First-principles data

r²SCAN run on KAg3Au2 [P6/mmm], (21-31) surface finished: γ_surf = 0.74 J/m²
r²SCAN run on AlTiNbO₆ [#102] finished: ΔEf = -3.15 eV/atom
r2SCAN+rVV10 run on Cs₂WSe₄ [#62] finished: total magnetic moment per atom = 0.00 μB per atom
r²SCAN run on RbAuAl₂Te₄ [#1] finished: total magnetic moment per atom = 0.00 μB per atom
r²SCAN run on V₂B₂C [#166] finished: Allen-Dynes logarithmic average frequency ωln calculated with the r2SCAN functional = 30.0 meV, r2SCAN London penetration depth λL in the clean limit = 42 nm, clean-limit coherence length (r2SCAN) = 16 nm, superconducting gap variation over the Fermi surface (r2SCAN) = 55 %, electron–phonon coupling constant times mean square phonon energy in r2SCAN = 1545 meV², Bc(0 K) = 369 mT
r2SCAN+U run on Gd₃Ti₄SbO₁₄ [#4] (remark: the magnetic order is undecided) finished: highest magnetic moment on any atom = 6.86 μ_B, magnetization = 0.00 T, energy gain of the FM state over the most stable alternative spin configuration = -1 meV per magnetic atom
r²SCAN run on Fe₃Ni(022̄1) surface [#166] finished: vacuum work function = 4.85 eV
r²SCAN run on Ir₄ZnGa₂Ge₃(120) surface [#18] finished: γ_surf = 1.72 J/m²
r2SCAN+rVV10 run on SOF₂ (thionyl fluoride) [#14], (102̄)-oriented surface finished: γ_surf = 0.11 J/m²
DD-RSH-CAM with spin-orbit coupling run on BaYAlTiO₆ [#8] finished: calculated band gap Eg = 4.86 eV
HSE06 run on CsLiAlF₅ [#74] finished: calculated min. direct gap = 9.08 eV
r²SCAN run on CaMnO₃ (calcium manganite) [#62], (120)-oriented surface finished: γ_surf = 1.52 J/m²
r²SCAN run on GaWN₃ [#9] finished: ΔEf = -0.31 eV/atom
r2SCAN+rVV10 run on rock salt strontium telluride [#225] finished: r2SCAN phonon thermal conductivity in the a direction at 300 K from Boltzmann transport theory = 11.19 W/mK, lattice thermal conductivity along the b axis at 300 K (BTE, r2SCAN) = 11.19 W/mK, c-axis κ_lat at 300 K from first-principles Boltzmann transport (r²SCAN) = 11.19 W/mK, cutoff MFP giving half of the total lattice thermal conductivity at 300 K by the BTE with the r2SCAN meta-GGA = 33.8 nm, κL (avg., isotopically pure, 300 K, r2SCAN-BTE) = 11.64 W/mK, r2SCAN BTE 4ph share of heat-carrying phonon scattering at T = 300 K = 16.2 %
r2SCAN+rVV10 run on K2NaAlH2F4 [I4/mmm], (101) surface finished: γ_surf = 0.64 J/m²
r²SCAN run on Hf2CrCo20B6 [Fm-3m] (remark: the magnetic order is undecided) finished: highest magnetic moment on any atom = 2.64 μ_B, magnetization = 1.13 T, absolute value of the spin polarization at EF = 23 %, energy gain of the FM state over the most stable alternative spin configuration = 1.2 meV per magnetic atom